Computed values

formula & symmetry & method & result \\
\hline
CdCuSeSO8 & Cm & PBE & mean distance from Cd to its 6 nearest neighbours 2.345 Å; mean distance from Cu to its 6 nearest neighbours 2.147 Å \\
CdGeSn$_4$S$_3$Se$_3$ & P2/m & PBEsol & mean distance from Cd to its 6 nearest neighbours 2.798 Å; mean distance from Ge to its 6 nearest neighbours 2.776 Å \\
MgCdZr$_2$Ni$_4$In$_2$ & Amm2 & PBEsol & mean distance from Cd to its 6 nearest neighbours 2.697 Å \\
MgCdZn2Sn2O8 & Pm & PBE & mean distance from Cd to its 6 nearest neighbours 2.359 Å; mean distance from Mg to its 6 nearest neighbours 2.185 Å \\